| Formula | Space group | Method | Remark | Formation energy per atom [eV/atom] | observed |
|---|---|---|---|---|---|
| CsAuBr6 | R-3 | GGA-PBEsol | - | -0.61 | - |
| Si3Ge2Sn | P3m1, #156 | SCAN+rVV10 | - | 0.11 | - |
| Ni5SiAs | P4/mmm | DFT-LDA | - | -0.42 | - |
| Ga2Al2N3P | Cmm2, #35 | PET-MAD-S 1.6 (machine-learned potential) | - | -0.78 | - |
| TeAsF | P3m1, #156 | BEEF-vdW | - | -0.86 | - |
| Y2PdCdAl4 | Amm2, #38 | HSE | doubtful: it includes the strain energy of another functional's geometry | -0.64 | - |
| ScSbO4 | P2_1/c, #14 | r2SCAN+rVV10 | doubtful: it includes the strain energy of another functional's geometry | -2.68 | - |
| Ta6VCr2Co3 | Immm | r²SCAN | doubtful | -0.07 | - |
| Zn4SSe2Te | Amm2, #38 | rev-vdW-DF2 | doubtful: it includes the strain energy of another functional's geometry | -0.63 | - |
| NaLiS | P4/nmm | mBEEF | - | -1.41 | - |
| Rb4Au4Se2TeS | Imm2, #44 | PET-OMat-S (machine-learned potential) | - | -0.75 | - |
| Mn7Al2 | P-3m1 | PET-OMat-S (machine-learned potential) | - | -0.16 | - |
| MgAu2GeS2Se2 | C2, #5 | r²SCAN | - | -0.56 | - |
| quartz-type AlAsO4 | - | r²SCAN | - | -2.18 | formation enthalpy = -1431.1 kJ/mol (298.15 K) |
| ZrMn2O6 | P-31m, #162 | GGA-PBEsol | not the ground state | -2.32 | - |
| Rb2NaLiTe2 | P-4m2, #115 | r²SCAN | - | -1.23 | - |
| Ta2NbCN2 | Ama2, #40 | DFT-LDA | doubtful: it includes the strain energy of another functional's geometry | -1.29 | - |
| NbVRu2 | P4/mmm, #123 | MACE-MPA-0 (machine-learned potential) | - | -0.19 | - |
| Ba2VSbO6 | Fm-3m, #225 | SCAN | doubtful: it includes the strain energy of another functional's geometry | -2.65 | - |
| Nb3CoAl3Ge2 | P-62m, #189 | r²SCAN | - | -0.40 | - |
| Zr2NiS4 | Cm, #8 | MACE-MPA-0+D3(BJ) (machine-learned potential) | - | -1.48 | - |
| YZrCu2 | Amm2 | GGA-PBEsol | - | -0.13 | - |
| Ge3Sn | C2/m, #12 | HSE | doubtful: it includes the strain energy of another functional's geometry | 0.04 | - |
| TaZrCrRu | P4mm, #99 | BEEF-vdW | - | -0.26 | - |
| Mg2NaAlTe4 | I-42m, #121 | r2SCAN+D3(BJ) | doubtful: it includes the strain energy of another functional's geometry | -0.91 | - |
| La2Au3Ga | Pmm2 | HSE | - | -0.85 | - |
| In2ZnSiN4 | Pm | DFT-LDA | doubtful: it includes the strain energy of another functional's geometry | -0.62 | - |
| SrAu6F8 | R-3, #148 | DFT-LDA | doubtful: it includes the strain energy of another functional's geometry | -1.14 | - |
| Li2HgSiS2Se2 | C2, #5 | r²SCAN | - | -0.92 | - |
| Mg4IrPtSi2 | P-6m2, #187 | SCAN+rVV10 | - | -0.74 | - |
| Ca2PI | R-3m, #166 | LAK | doubtful: it includes the strain energy of another functional's geometry | -1.62 | - |
| Sc6AlSnC2 | Fm-3m, #225 | PET-OMAD-S (machine-learned potential) | - | -0.76 | - |